First-principles data

| Compound | Symmetry | System | Functional | Result |
|---|---|---|---|---|
| Ti2Ta2In | I4/mmm | wavelength: 555, thickness: 200 | DFT-PBEsol | least plasma energy over polarisations 1.90 eV; ratio of the second-greatest to the greatest of the three principal plasma energies 1; reflectance at 555 nm 51 %; plasmonic quality −ε1/ε2 at 555 nm 0.06; lightness L* 78.4; redness a* 4 |
| orthorhombic SrGa4Se7 | Pmn2_1, orthorhombic | (100) face | r²SCAN+rVV10 | surface energy 0.56 J/m² |